According to DFT (r2SCAN), an O atom (bonded to 4 In; 2.97 Å from the defect) at interstitial H (charge -1; as a hydroxyl; nearest metals Zn at 2.3 Å, Zn at 2.5 Å, In at 2.8 Å, Zn at 3.3 Å and In at 3.3 Å) in a-InZnO (In:Zn = 1:1) (remark: not checked against measurements; a learned potential made the glass; it may ionize in a larger cell; metals trap two of the electrons, and in HSE06 such forms are almost never as stable as charge +1; without the cell's charged background, about 0.2 eV higher per unit of positive charge; with the core hole its sign may differ) has an initial-state O 1s core-level binding energy shift relative to the O average in the defect-free film of -0.19 eV and a ΔEB(O 1s, initial state) with respect to the same site in the defect-free cell of -0.18 eV.
At the DD-PBE0 on HSE06 geometries level, a complex of Nb incorporated on the Zr sublattice and La incorporated on the Zr sublattice in monoclinic ZrO2 (P21/c) (charge +1, spin 1/2, about C1 symmetry, nucleus: Zr with 7 O at 2.03 to 2.26 Å, 2.26 Å from the atom with the most spin) (remark: a lower, rearranged state exists) shows a ⁹¹Zr quadrupole coupling constant CQ of -26.0 MHz and a N↑ − N↓ in the atom's Voronoi cell of -0.004 electrons.
According to DFT (r2SCAN), Nb diffusion along the coincidence interface of Ru(0001) with Ti-terminated TiN(111) (matched at 16:13 surface cells, rotated by 13.9°, TiN strained by 0.3% and 0.3%) (remark: this method missed its lab check; an idealized interface) has a migration energy of the substitutional niobium–ruthenium vacancy complex along [2-1-10] of 2.58 eV and a migration energy of the substitutional niobium–ruthenium vacancy complex along [01-10] of 2.58 eV.
According to ωB97M-V/SMD//B3LYP-D4 with no outer waters, the aqueous conversion of [Sc(NH2O)(H2O)5]²⁺ (distorted pentagonal bipyramidal, singlet, ligand bound by 1 O on N and 1 amine N) to [Sc(NH2OH)(OH)(H2O)4]²⁺ (octahedral, singlet, ligand bound by 1 O on N, protonated at amine N) (balanced by liquid water; ligand, in any protonation state: hydroxylamine) (remark: not checked against measurements) has a standard ΔG at 25 °C of 15.5 kJ mol⁻¹.